## vapor-phase conversion of MoF₆ and TiCl₄ into MoClF₅ and TiCl₃F by exchange of ligands
ωB97M-V//ωB97X-D3(BJ) results
remark: not checked against measurements
relative enthalpy ΔH of the singlet TS in step 2 of 2 at 298 K (separated reactants as zero): 41.8 kJ mol⁻¹

## vapor-phase conversion of Pt(CH₂CHCH₂)₂ and SiH₂Cl₂ into Pt(CH₂CHCH₂)Cl and SiH₂ClCH₂CHCH₂ by exchange of ligands
r2SCAN-D4//ωB97X-D3(BJ) results
remark: not checked against measurements
relative enthalpy ΔH of the singlet TS in step 1 of 2 at 298 K (separated reactants as zero): 75.2 kJ mol⁻¹

## gas-phase reaction of NiCl₂ with Si₂H₆ giving the oxidative-addition product Ni(SiH₃)₂Cl₂
PW6B95-D3(BJ)//ωB97X-D3(BJ) results
remark: the same calculation in ωB97M-V missed its lab check on activation energies; spin-contaminated; part of the path wasn't followed, so the barrier may be higher
singlet TS enthalpy at 298 K with respect to the isolated reactants: 8.9 kJ mol⁻¹

## gas-phase oxygen transfer Ru(C2H5)Cp(CO) + N2O → RuO(C2H5)Cp(CO) + N2
r2SCAN-D4//ωB97X-D3(BJ) results
remark: the same calculation in ωB97M-V missed its lab check on activation energies; one step's saddle wasn't found in DFT
relative enthalpy of the triplet transition state for step 1 of 2 at 298 K (separated reactants = 0): 132.3 kJ mol⁻¹

## the gas-phase ligand exchange TaCl5 + Al(N(CH3)2)3 → Ta(N(CH3)2)Cl4 + Al(N(CH3)2)2Cl
PW6B95-D3(BJ)//ωB97X-D3(BJ) results
remark: not checked against measurements; a lower saddle may exist
relative enthalpy ΔH of the singlet TS in step 2 of 2 at 298 K (separated reactants as zero): -83.7 kJ mol⁻¹

## vapor-phase BH₃ addition to WOF₄ producing WH(BH₂O)F₄
PW6B95-D3(BJ)//ωB97X-D3(BJ) results
remark: not checked against measurements
relative enthalpy ΔH of the singlet TS in step 1 of 2 at 298 K (separated reactants as zero): -5.2 kJ mol⁻¹

## gas-phase reaction Ru(C2H5)Cp(CO)2 + SiCl(OSiH3)3 → RuCpCl(CO)2 + Si(OSiH3)3(CH2CH3), second reactant: a molecular model of a chloride; surface modeled: silica
PW6B95-D3(BJ)//ωB97X-D3(BJ) results
remark: not checked against measurements
relative enthalpy ΔH of the singlet TS in step 1 of 2 at 298 K (separated reactants as zero): 152.7 kJ mol⁻¹

## reaction Pt(CH₂CHCH₂)₂(g) + Si₂H₆(g) → Pt(CH₂CHCH₂)(SiH₃)(g) + SiH₃CH₂CHCH₂(g)
ωB97M-V//ωB97X-D3(BJ) results
remark: not checked against measurements
relative enthalpy ΔH of the singlet TS in step 1 of 2 at 298 K (separated reactants as zero): 39.9 kJ mol⁻¹

## vapor-phase conversion of IrF₆ and Al(C₂H₅)₃ into Ir(C₂H₅)F₅ and Al(C₂H₅)₂F by exchange of ligands
r2SCAN-D4//ωB97X-D3(BJ) results
remark: not checked against measurements; strong spin-orbit coupling is left out
transition-state enthalpy at 298 K (relative to the separated reactants, quartet path, step 2 of 2): -203.6 kJ/mol

## gas-phase oxidative addition RhCp + CH4 → RhH(CH3)Cp
ωB97M-V//ωB97X-D3(BJ) results
remark: this method missed its lab check on activation energies
relative enthalpy ΔH of the singlet TS in step 2 of 2 at 298 K (separated reactants as zero): 13.1 kJ mol⁻¹

## vapor-phase conversion of IrF₆ and Al(CH₃)₃ into Ir(CH₃)F₅ and Al(CH₃)₂F by exchange of ligands
ωB97M-V//ωB97X-D3(BJ) results
remark: not checked against measurements; strong spin-orbit coupling is left out
transition-state enthalpy at 298 K (relative to the separated reactants, quartet path, step 2 of 2): -201.5 kJ/mol

## gas-phase ligand exchange Ru(EtCp)(dmpd) + Al(CH3)3 → Ru(dmpd)(CH3) + Al(EtCp)(CH3)2, dmpd: 2,4-dimethylpentadienyl
PW6B95-D3(BJ)//ωB97X-D3(BJ) results
remark: not checked against measurements
relative enthalpy ΔH of the singlet TS in step 1 of 2 at 298 K (separated reactants as zero): 115.9 kJ mol⁻¹

## vapor-phase conversion of MoO₂Br₂ and BCl₃ into MoO₂BrCl and BBrCl₂ by exchange of ligands
PW6B95-D3(BJ)//ωB97X-D3(BJ) results
remark: not checked against measurements
relative enthalpy ΔH of the singlet TS in step 1 of 2 at 298 K (separated reactants as zero): 38.1 kJ mol⁻¹

## gas-phase reaction of Fe(CO)₄ with H₂ giving the oxidative-addition product FeH₂(CO)₄
ωB97M-V//ωB97X-D3(BJ) results
remark: this method missed its lab check on activation energies
relative enthalpy ΔH of the singlet TS in step 2 of 2 at 298 K (separated reactants as zero): -57.6 kJ mol⁻¹

## vapor-phase HCHO addition to MoO₂F₂ producing Mo(HCOO)(OH)F₂
PBE0-D3(BJ)//ωB97X-D3(BJ) results
remark: not checked against measurements
relative enthalpy ΔH of the singlet TS in step 1 of 2 at 298 K (separated reactants as zero): 34.9 kJ mol⁻¹

## the gas-phase ligand exchange WF6 + Al(N(CH3)2)3 → W(N(CH3)2)F5 + Al(N(CH3)2)2F
ωB97M-V//ωB97X-D3(BJ) results
remark: not checked against measurements
relative enthalpy ΔH of the singlet TS in step 1 of 2 at 298 K (separated reactants as zero): 0.7 kJ mol⁻¹